ordered Ta0.5Nb0.5C in P4/mmm, #123, +1.5% axial strain along [110] at fixed cross-section; PBEsol; density of states within about 0.2 eV of the Fermi energy 0.335 states/eV per atom; mean Fermi speed 8.585 10⁵ m/s; strain energy 4.671 meV atom⁻¹; uniaxial stress (tension positive) 9.382 GPa
NbTe2 (niobium(IV) telluride), ultrathin sheet; r2SCAN; density of states within about 0.2 eV of the Fermi energy 0.991 states/eV per atom